DFT results

Task: estimate the harmonic transition-state theory on RPBE//rev-vdW-DF2 result for H loss from adsorbed N₂H₄ to give NH₂NH* and H* on Ir(111) after preadsorption of 1.9 C5H5 per nm² (surface cell area 1.61 nm²) (remark: the layer has a lower arrangement that the search missed; any barrier to entering the layer is left out).
Answer: log10 of the reactive sticking coefficient at 300 °C, neglecting site blocking by the layer -8.5

Q: What does harmonic transition-state theory on RPBE//rev-vdW-DF2 give for the reaction SiHCl₃* → SiCl₃* + H* on Si-terminated CoSi₂(111) precovered with 1.8 PF₃ per nm² (surface cell area 1.12 nm²) (remark: DFT didn't follow the whole path; may be too fast, as any rise to the separated fragments isn't counted)?
A: The log10 of the reactive sticking coefficient at 300 °C, neglecting site blocking by the layer is -12.9.